First-principles data

| formula | symmetry | theory | bulk modulus B [GPa] | observed |
|---|---|---|---|---|
| TiPdCuIn | F-43m | HSE06 hybrid DFT | 143 | - |
| TaWMoC3 | R3 | PET-OMAD-S (machine-learned potential) | 322 | - |
| Sr2CdSi | Amm2 | HSEsol | 35 | - |
| LiMg2NS | P4/mmm | PET-OMat-S (machine-learned potential) | 97 | - |
| Nb2Zn | P4/nmm | PET-OMAD-S (machine-learned potential) | 133 | - |
| Zn3V2O8 | P-1 | HISS | 77 | Zn3V2O8 (Cmce): bulk modulus 120 GPa (298 K, X-ray diffraction) |
| K2CaZrS4 | P2/m | PET-MAD-S 1.6 (machine-learned potential) | 47 | - |
| CrCo2Zn | Fm-3m | PET-OMat-S (machine-learned potential) | 197 | - |